r²SCAN predicts that Li substituting for Ga next to B substituting for Ga in wurtzite GaN (charge -1, C1 symmetry, atom: the defect's Li, with 3 N as neighbours) has a largest principal self-force constant with all other atoms frozen of 7.01 eV/Å², an on-site IFC (intermediate axis, other atoms fixed) of 6.72 eV/Å² and a minimum principal value of the onsite force-constant tensor Φ_ii (all other atoms clamped) of 2.77 eV/Å².

r²SCAN gives C on As's site next to Se on As's site in zinc-blende GaAs (F-43m) (charge 0, Cs symmetry, atom: the defect's C, with 4 Ga as neighbours) a largest principal self-force constant with all other atoms frozen of 14.2 eV/Å², an on-site IFC (intermediate axis, other atoms fixed) of 13.3 eV/Å² and a minimum principal value of the onsite force-constant tensor Φ_ii (all other atoms clamped) of 12.3 eV/Å².

r²SCAN gives F substituting for O in HfZrO₄ (Pc) (polar orthorhombic phase, Hf and Zr in alternate (001) planes, charge -1, at a 3-fold site of O, C1 symmetry, atom: the defect's F, with 2 Zr, 1 Hf and 4 O as neighbours) a largest principal self-force constant with all other atoms frozen of 13.6 eV/Å², an on-site IFC (intermediate axis, other atoms fixed) of 8.02 eV/Å² and a minimum principal value of the onsite force-constant tensor Φ_ii (all other atoms clamped) of 3.29 eV/Å².